Formula & Space group & System & Method & Remark & Result \\
\hline
bare Mo(110) versus amorphous SiO2 with 4.1 OH per nm² & - & initial uptake of bis(cyclopentadienyl)dihydridomolybdenum after the inhibitor aniline (100 Pa; a layer with a one-molecule gap in each cell wherever it stays), precursor at 10 Pa & transition-state theory on r²SCAN+rVV10 (no better than guessing on published processes) & this method missed its lab check on sticking probabilities; first steps on ideal surfaces, not a film's selectivity; one patch of a glass that a learned potential made; the limits are for a further step that takes 1 s or no time; the slab has a lower form; this approach missed its lab check on selectivity; uptake on Mo(110) may be too high; uptake on SiO2 may be too high & lower limit of log10 of the uptake rate on Mo(110) over that on SiO2 (150 °C) 0.0; lower limit of log10 of the uptake rate on Mo(110) over that on SiO2 (250 °C) 4.7; upper limit of log10 of the uptake rate on Mo(110) over that on SiO2 (150 °C) 7.5; upper limit of log10 of the uptake rate on Mo(110) over that on SiO2 (250 °C) 6.9 \\
Al₂Y intermetallic & Fd3̄m & yttrium-on-aluminum-site plus aluminum monovacancy pair & RPBE + transition-state theory with r²SCAN vibrations & the same calculation in r2SCAN missed its lab check on diffusion in compounds & log10 of the defect's own diffusion coefficient in cm²/s at 300 °C -14.1 \\